Al3Ir (space group R-3m), uniaxially strained by -1.6% along [1-100] | DFT (LDA) (remark: doubtful) | Fermi-surface average of vF 6.404 10⁵ m/s
ordered PdGe0.5Si0.5 (space group P4/mmm), pressure: 8 GPa | revTPSS (remark: doubtful) | Fermi-surface average of vF 7.816 10⁵ m/s
L12 Ni3Pd | DFT-PBE (remark: doubtful) | Fermi-surface average of vF 2.390 10⁵ m/s
AlCuO2 (space group P3m1) | PBE+U | Fermi-surface average of vF 1.318 10⁵ m/s
ordered AlAs0.5Sb0.5 (space group P4/mmm) | DFT-PBEsol (remark: doubtful) | Fermi-surface average of vF 6.322 10⁵ m/s
hcp Ni (space group P6_3/mmc), pressure: 4.5 GPa | WC (remark: doubtful) | Fermi-surface average of vF 2.020 10⁵ m/s
PdTe2 (space group P-3m1) | DFT-PBE (remark: doubtful) | Fermi-surface average of vF 5.963 10⁵ m/s
CoTa (space group Pm-3m) | DFT-PBE (remark: not the ground state) | Fermi-surface average of vF 3.047 10⁵ m/s | DOS spin polarization near EF 15.04 % | maximum local spin moment 1.442 Bohr magnetons
In2Pb (space group Fm-3m) | SCAN | Fermi-surface average of vF 8.161 10⁵ m/s
AgAlCu (space group P3m1), sheared by +6.75% between the [1-100] and [11-20] axes | DFT (LDA) | Fermi-surface average of vF 9.209 10⁵ m/s
hcp Mg (space group P6_3/mmc) | DFT-PBEsol (remark: doubtful) | Fermi-surface average of vF 9.237 10⁵ m/s
AgSeSnTe (space group R3m) | PBE+D3(BJ) | Fermi-surface average of vF 7.972 10⁵ m/s
CuF2Na (space group P4/mmm) | DFT-PBE | Fermi-surface average of vF 1.807 10⁵ m/s | arithmetic mean of the Voigt and Reuss shear moduli 12.15 GPa | VRH-averaged elastic modulus E 34.23 GPa | elastic constant C11 72.48 GPa | elastic constant C12 55.10 GPa | elastic constant C13 53.02 GPa
rocksalt CeO, (111)-plane biaxial strain: -0.5% | DFT-PBE | Fermi-surface average of vF 1.314 10⁵ m/s
Si2TiV (space group Cmmm), fixed HfTiSi2 cell | LAK (remark: doubtful) | Fermi-surface average of vF 3.073 10⁵ m/s
GdPd3 (space group Pm-3m) | DFT-PBE | Fermi-surface average of vF 4.908 10⁵ m/s | maximum local spin moment 7.069 Bohr magnetons
CoMnRhSn (space group F-43m), pressure: 15 GPa | DFT-PBEsol | Fermi-surface average of vF 6.110 10⁵ m/s | maximum local spin moment 3.368 Bohr magnetons
WMoN2 (space group Pmm2), -2% uniaxial strain along [100] | DFT-PBEsol | Fermi-surface average of vF 5.555 10⁵ m/s
AsAuClIn (space group P3m1) | PBE+rVV10L (remark: doubtful) | Fermi-surface average of vF 3.984 10⁵ m/s
Ga2Th (space group P6/mmm), (0001)-plane biaxial strain: +1.5% | DFT-PBEsol (remark: doubtful) | Fermi-surface average of vF 4.103 10⁵ m/s
AuCu3-type YSn3 (space group Pm-3m) | DFT-PBE | Fermi-surface average of vF 6.917 10⁵ m/s
HfSi (space group Fm-3m) | DFT-PBEsol (remark: doubtful) | Fermi-surface average of vF 4.170 10⁵ m/s
rock-salt CdTe (space group Fm-3m), +1% biaxial strain in the (001) plane | DFT (r2SCAN) | Fermi-surface average of vF 4.479 10⁵ m/s | energy difference ΔE with respect to the unstrained lattice 1.713 meV/atom | direction-averaged in-plane stress σip (positive for tension) 0.968 GPa
AuGaOS (space group P3m1), fixed AgGaOS cell | DFT-PBEsol (remark: doubtful) | Fermi-surface average of vF 2.432 10⁵ m/s
FeNi (space group Pm-3m) | DFT-PBEsol (remark: doubtful) | Fermi-surface average of vF 2.428 10⁵ m/s
InTe (space group P63/mmc) | DFT (r2SCAN) (remark: doubtful) | Fermi-surface average of vF 7.451 10⁵ m/s
L12 Al3Lu, +2% equibiaxial strain in (001), other strain components zero | DFT-PBEsol (remark: doubtful) | Fermi-surface average of vF 6.733 10⁵ m/s
BaC2 (space group P6/mmm) | r2SCAN+D3(BJ) | Fermi-surface average of vF 8.114 10⁵ m/s
BiIn (space group R-3m) | DFT (r2SCAN) (remark: doubtful) | Fermi-surface average of vF 12.28 10⁵ m/s
NZr (space group P6_3/mmc), (0001)-plane biaxial strain: +3% | DFT (r2SCAN) (remark: doubtful) | Fermi-surface average of vF 4.504 10⁵ m/s
FeCoCuPb (space group F-43m) | DFT-PBE | Fermi-surface average of vF 4.203 10⁵ m/s | maximum local spin moment 2.841 Bohr magnetons
CaCuOSe (space group Pmmm) | DFT (LDA) | Fermi-surface average of vF 5.297 10⁵ m/s